Computed values

Task: estimate the harmonic transition-state theory on rev-vdW-DF2 result for the reaction CHCCH* → CHCC* + H* on Mo(321) (remark: this method missed its lab check on barriers).
Answer: log10(kf/s⁻¹) at 200 °C 7.6, log10(kf/s⁻¹) at 300 °C 8.7, log10(kf/s⁻¹) at 400 °C 9.4 and log10 of the reverse rate constant in s⁻¹ at 300 °C, per site at unit coverages 3.4

Q: What does harmonic transition-state theory on optB88-vdW//rev-vdW-DF2 give for the reaction Al(hfac)* → Al* + hfac* on Rh(211) (hfac: hexafluoroacetylacetonate) (remark: the same calculation in rev-vdW-DF2 missed its lab check on barriers; a much lower path may exist)?
A: The log10(kf/s⁻¹) at 200 °C is -3.8, the log10(kf/s⁻¹) at 300 °C is -0.7, the log10(kf/s⁻¹) at 400 °C is 1.5 and the log10 of the reverse rate constant in s⁻¹ at 300 °C, per site at unit coverages is 9.4.

Task: estimate the harmonic transition-state theory on r²SCAN+rVV10//rev-vdW-DF2 result for dissociation of adsorbed SiHOC(CH3)(CHC(CH3)(O)) into adsorbed SiOC(CH3)(CHC(CH3)(O)) and an adsorbed H atom on the (211) surface of Ir (remark: the same calculation in rev-vdW-DF2 missed its lab check on barriers).
Answer: log10(kf/s⁻¹) at 200 °C 4.9, log10(kf/s⁻¹) at 300 °C 6.4, log10(kf/s⁻¹) at 400 °C 7.4 and log10 of the reverse rate constant in s⁻¹ at 300 °C, per site at unit coverages -5.2

Task: estimate the harmonic transition-state theory on optB88-vdW//rev-vdW-DF2 result for CHCHCHCO* dissociation to CCHCHCO* + H* at the (0001) surface of ruthenium (remark: the same calculation in rev-vdW-DF2 missed its lab check on barriers).
Answer: log10(kf/s⁻¹) at 200 °C 11.1, log10(kf/s⁻¹) at 300 °C 11.5, log10(kf/s⁻¹) at 400 °C 11.8 and log10 of the reverse rate constant in s⁻¹ at 300 °C, per site at unit coverages 7.8

Q: What does harmonic transition-state theory on RPBE//rev-vdW-DF2 give for the splitting of surface-bound Si3H8 into surface-bound SiH3SiH2SiH2 and one hydrogen adatom on the silicon/titanium-terminated (131) face of C54 TiSi2 (a-axis shortest, c-axis longest) (remark: it probably has a faster way to split)?
A: The log10(kf/s⁻¹) at 200 °C is 13.0, the log10(kf/s⁻¹) at 300 °C is 13.1, the log10(kf/s⁻¹) at 400 °C is 13.1 and the log10 of the reaction probability per gas-surface collision at 300 °C is -0.7.